First-principles data

PBE0-D3(BJ)/SMD//B3LYP-D4 gives hydrolytic cleavage of the silicon–oxygen bond of the SiO$_{2}$ model compound Si(OSiH$_{3}$)$_{2}$(OCH$_{3}$)-OSiH$_{3}$ by H2O in an aqueous medium (3 further explicit waters, in pure water, associative path) (remark: this method missed its lab check; in ωB97M-V/SMD it lies below a neighboring minimum, so is no barrier from that side) a free energy of the hydrogen-transfer transition state TS2 with respect to the isolated reactants at 25 °C of 79.6 kJ/mol, a Gibbs free energy of TS3 (H transfer) relative to the separated reactants at 25 °C of 76.5 kJ/mol and a ΔG$_{TS4}$ relative to the sum of the isolated reactants (Si-O scission, T = 25 °C) of 76.8 kJ/mol.
ωB97M-V/SMD//B3LYP-D4 gives hydrolytic Si–O bond scission in water for the SiH(OSiH$_{3}$)$_{2}$–OSiH$_{3}$ cluster model of hydrogen silsesquioxane (HSQ) (3 further explicit waters, in pure water, associative path) (remark: this method missed its lab check; in ωB97M-V/SMD it lies below a neighboring minimum, so is no barrier from that side) a free energy of the hydrogen-transfer transition state TS2 with respect to the isolated reactants at 25 °C of 78.7 kJ/mol and a relative Gibbs energy of TS3 (Si-O scission and H transfer, 25 °C, separated reactants = 0) of 80.6 kJ/mol.
ωB97M-V/SMD//B3LYP-D4 gives hydrolytic Si–O bond scission by H$_{3}$O⁺ in aqueous acid for silicon oxynitride modeled as the SiF$_{3}$-OSi(NH$_{2}$)$_{3}$ cluster (3 further explicit waters, etchant at 1 mol/L, associative path) (remark: this method missed its lab check; in ωB97M-V/SMD it lies below a neighboring minimum, so is no barrier from that side) a free energy of the hydrogen-transfer transition state TS2 with respect to the isolated reactants at 25 °C of -13.7 kJ/mol.
PBE0-D3(BJ)/SMD//B3LYP-D4 gives the aqueous cleavage of the Si-Si bond of SiF-Si under the dimer of a nine-atom cage cut from Si(100) and capped with H (a cluster model of silicon) by F⁻ (3 further explicit waters, etchant at 1 mol/L, associative path) (remark: this method missed its lab check; no saddle was found, so a constrained structure stands in for it) a Gibbs energy change from the separated reactants to transition state 2 (Si–Si bond scission) at 25 °C of 65.4 kJ/mol and a G$_{rel}$ of the 3rd TS (Si-O bond-forming step, T = 25 °C, zero at separated reactants) of 78.4 kJ/mol.
ωB97M-V/C-PCM//B3LYP-D4 gives the aqueous cleavage of the Si-Si bond of Si(BH3⁻)(SiH3)(OH)-SiH3 (a cluster model of silicon with boron) by HF (3 further explicit waters, etchant at 1 mol/L, direct path with no adduct) (remark: this method missed its lab check; in ωB97M-V/SMD it lies below a neighboring minimum, so is no barrier from that side) a Gibbs free energy of TS2 (2 H transfers) relative to the separated reactants at 25 °C of 59.4 kJ/mol.
ωB97M-V/SMD//B3LYP-D4 predicts that the aqueous cleavage of the Ge-O bond of GeH3-OH by HCl (3 further explicit waters, etchant at 1 mol/L, its parts already together, associative path) (remark: this method missed its lab check; no saddle was found, so a constrained structure stands in for it) has a Gibbs energy at 25 °C of the second transition state, where the germanium–oxygen bond breaks, referenced to infinitely separated reactants of -1.0 kJ/mol.
PBE0-D3(BJ)/SMD//B3LYP-D4 predicts that rupture of the Si–O linkage of Si(OSiH$_{3}$)$_{2}$(OH)-OSiH$_{3}$ (a molecular model of SiO$_{2}$) on attack by HF together with H$_{3}$PO$_{4}$ in water (3 further explicit waters, etchant at 1 mol/L, its parts already together, associative path) (remark: this method missed its lab check; in ωB97M-V/SMD it lies below a neighboring minimum, so is no barrier from that side) has a free energy of the hydrogen-transfer transition state TS2 with respect to the isolated reactants at 25 °C of 40.8 kJ/mol.
LC-ωPBE-D3(BJ)/SMD//B3LYP-D4 gives hydrolytic cleavage of the silicon–germanium bond of the SiGe model compound SiH(SiH$_{3}$)$_{2}$-GeH$_{3}$ by H2O in an aqueous medium (3 further explicit waters, in pure water, direct path with no adduct) (remark: this method missed its lab check; in ωB97M-V/SMD it lies below a neighboring minimum, so is no barrier from that side) a free energy of the hydrogen-transfer transition state TS2 with respect to the isolated reactants at 25 °C of 146.3 kJ/mol.
ωB97M-V/C-PCM//B3LYP-D4 predicts that the oxidation of GeH(SiH$_{3}$)F-H (a cluster analogue of SiGe) at its Ge-H bond by ethaneperoxoic acid in aqueous media (3 further explicit waters, etchant at 1 mol/L, multistep oxidation) (remark: this method missed its lab check; probably too high, as this functional overestimates saddles with a long O-O bond) has a Gibbs energy of the second transition state relative to the separated reactants (Ge-O forms, H-O forms, Ge-H breaks and O-O breaks, 25 °C) of 133.0 kJ/mol.
LC-ωPBE-D3(BJ)/SMD//B3LYP-D4 gives the aqueous cleavage of the Si-N bond of Si(SiH3)(NH2)2-NHSiH3 (a cluster model of silicon-rich nitride) by F⁻ (3 further explicit waters, etchant at 1 mol/L, associative path) (remark: this method missed its lab check; in ωB97M-V/SMD it lies below a neighboring minimum, so is no barrier from that side) a free energy of the hydrogen-transfer transition state TS2 with respect to the isolated reactants at 25 °C of 67.5 kJ/mol.
ωB97M-V/C-PCM//B3LYP-D4 predicts that the aqueous cleavage of the Si-Si bond of Si(SiH3)(SnH3)(OH)-SiH3 (a cluster model of SiGeSn) by HF (3 further explicit waters, etchant at 1 mol/L, associative path) (remark: this method missed its lab check; a structure keeps a stray imaginary mode) has a Gibbs energy at 25 °C of the second activated complex (Si–Si bond scission and 2 hydrogen transfers) taking the separated reactants as zero of 109.0 kJ/mol.
ωB97M-V/SMD//B3LYP-D4 gives the aqueous oxidation of the Si-H bond of Si-H at a corner of a ten-atom cage cut from silicon and capped with H, as on a (111) face (a cluster model of silicon) by HO2⁻ (3 further explicit waters, etchant at 1 mol/L, multistep oxidation) (remark: this method missed its lab check; probably too high, as this functional overestimates saddles with a long O-O bond) a Gibbs free energy of TS2 (H–O bond formation, Si–H and O–O bond cleavage) relative to the separated reactants at 25 °C of 86.9 kJ/mol.
ωB97M-V/C-PCM//B3LYP-D4 predicts that the aqueous cleavage of the Si-O bond of Si(OH)2-O in the ring Si(OH)2O(SiH2O) (a cluster model of strained SiO2) by water (helped by H3PO4) (3 further explicit waters, etchant at 1 mol/L, associative path) (remark: this method missed its lab check; in ωB97M-V/SMD it lies below a neighboring minimum, so is no barrier from that side) has a Gibbs free energy of TS2 (Si–O bond cleavage with 3 H transfers) relative to the separated reactants at 25 °C of 17.9 kJ/mol.
ωB97M-V/SMD//B3LYP-D4 predicts that aqueous Si–N cleavage in a silicon nitride cluster model (ring Si(OH)$_{2}$NH(SiH$_{2}$NH), site Si(OH)$_{2}$-NH, etching species OH⁻) (3 further explicit waters, etchant at 1 mol/L, associative path) (remark: this method missed its lab check; in ωB97M-V/SMD it lies below a neighboring minimum, so is no barrier from that side) has a Gibbs free energy of TS2 (Si–N bond cleavage with 2 H transfers) relative to the separated reactants at 25 °C of -4.8 kJ/mol.
r²SCAN-D4/SMD//B3LYP-D4 predicts that the cleavage of the Si–N bond by aqueous HF$_{2}$⁻ in the Si(NH$_{2}$)$_{3}$-NHSi(CH$_{3}$)$_{3}$ cluster model of SiCN (3 further explicit waters, etchant at 1 mol/L, associative path) (remark: this method missed its lab check; in ωB97M-V/SMD it lies below a neighboring minimum, so is no barrier from that side) has a free energy of the hydrogen-transfer transition state TS2 with respect to the isolated reactants at 25 °C of 2.2 kJ/mol.
ωB97M-V/C-PCM//B3LYP-D4 predicts that the cleavage of the Si–Ge bond by aqueous OH⁻ in the SiH(OH)$_{2}$-GeH$_{3}$ cluster model of SiGe (3 further explicit waters, etchant at 1 mol/L, associative path) (remark: this method missed its lab check; in ωB97M-V/SMD it lies below a neighboring minimum, so is no barrier from that side) has a Gibbs energy at 25 °C of the second transition state, where the silicon–germanium bond breaks, referenced to infinitely separated reactants of -8.5 kJ/mol.
DLPNO-CCSD(T)/CBS//B3LYP-D4 plus ωB97M-V/SMD solvation gives the aqueous cleavage of the Si-O bond of Si(OH)3-OSiH3 (a cluster model of SiO2) by HF (2 further explicit waters, etchant at 1 mol/L, associative path) (remark: this method missed its lab check; in ωB97M-V/SMD it lies below a neighboring minimum, so is no barrier from that side) a free energy of the hydrogen-transfer transition state TS2 with respect to the isolated reactants at 25 °C of 53.3 kJ/mol and a ΔG(TS3, Si–O cleavage) vs. separated reactants at 25 °C of 43.0 kJ/mol.
r²SCAN-D4/SMD//B3LYP-D4 predicts that the aqueous cleavage of the Ga-O bond of Ga(OH)2(H2O)-OSi(OH)3 (a cluster model of a silicate of Ga) by HCl (3 further explicit waters, etchant at 1 mol/L, its parts already together, a path on which the metal first binds the new group) (remark: this method missed its lab check; in ωB97M-V/SMD it lies below a neighboring minimum, so is no barrier from that side; includes the metal's uptake of water; the metal may hold too few waters; forms with a further bridge, which can be much lower, were left out) has a free energy of the hydrogen-transfer transition state TS2 with respect to the isolated reactants at 25 °C of -34.8 kJ/mol.
ωB97M-V/SMD//B3LYP-D4 predicts that the aqueous cleavage of the Si-N bond of Si(NH2)2-NH in the ring Si(NH2)2NH(SiH2NH)2 (a cluster model of silicon nitride) by HF (3 further explicit waters, etchant at 1 mol/L, associative path) (remark: this method missed its lab check; in ωB97M-V/SMD it lies below a neighboring minimum, so is no barrier from that side) has a free energy of the hydrogen-transfer transition state TS2 with respect to the isolated reactants at 25 °C of 7.4 kJ/mol and a ΔG$_{TS4}$ relative to the sum of the isolated reactants (Si-N scission, T = 25 °C) of -8.5 kJ/mol.
ωB97M-V/SMD//B3LYP-D4 predicts that the aqueous cleavage of the In-O bond of In(OH)2(H2O)-OIn(OH)2(H2O) (a cluster model of In2O3) by NH2OH (by its O) (3 further explicit waters, etchant at 1 mol/L, a path on which the metal first binds the new group) (remark: this method missed its lab check; in ωB97M-V/SMD it lies below a neighboring minimum, so is no barrier from that side; includes the metal's uptake of water; the metal may hold too few waters; forms with a further bridge, which can be much lower, were left out) has a free energy of the hydrogen-transfer transition state TS2 with respect to the isolated reactants at 25 °C of -39.2 kJ/mol.
ωB97M-V/C-PCM//B3LYP-D4 predicts that the aqueous cleavage of the Si-O bond of Si(OSi(OH)3)F2-OSi(OH)3 (a cluster model of SiO2) by water (3 further explicit waters, in pure water, associative path) (remark: this method missed its lab check; in ωB97M-V/SMD it lies below a neighboring minimum, so is no barrier from that side) has a free energy of the hydrogen-transfer transition state TS2 with respect to the isolated reactants at 25 °C of 31.5 kJ/mol.
PBE0-D3(BJ)/SMD//B3LYP-D4 gives the aqueous cleavage of the Si-O bond of Si(OSiH3)2F-OSiH3 (a cluster model of SiO2) by water (helped by ethylenediamine) (3 further explicit waters, etchant at 1 mol/L, associative path) (remark: this method missed its lab check; in ωB97M-V/SMD it lies below a neighboring minimum, so is no barrier from that side) a free energy of the hydrogen-transfer transition state TS2 with respect to the isolated reactants at 25 °C of 6.7 kJ/mol.
ωB97M-V/SMD//B3LYP-D4 gives HF-facilitated water attack on cluster-modeled SiO$_{2}$ (SiF$_{3}$-OSi(OH)$_{3}$) with Si-O bond rupture in an aqueous medium (3 further explicit waters, etchant at 1 mol/L, associative path) (remark: this method missed its lab check; in ωB97M-V/SMD it lies below a neighboring minimum, so is no barrier from that side) a Gibbs free energy of TS2 (2 H transfers) relative to the separated reactants at 25 °C of 15.9 kJ/mol and a Gibbs free energy of TS3 (H transfer) relative to the separated reactants at 25 °C of 32.4 kJ/mol.
ωB97M-V/SMD//B3LYP-D4 predicts that the aqueous cleavage of the Si-Cl bond of Si(SiH3)3-Cl (a cluster model of silicon after a halogen's etch) by NH3 (3 further explicit waters, etchant at 1 mol/L, associative path) (remark: this method missed its lab check; no saddle was found, so a constrained structure stands in for it) has a Gibbs energy at 25 °C of the second transition state, where the silicon–chlorine bond breaks, referenced to infinitely separated reactants of 46.8 kJ/mol.